DFT results

Y12SnSi4S28 (P1, No. 1) by r2SCAN+rVV10 → calculated band gap 1.96 eV
Hf3Ru4In (Im-3m, No. 229) by r²SCAN → magnetic moment 0.00 μB/atom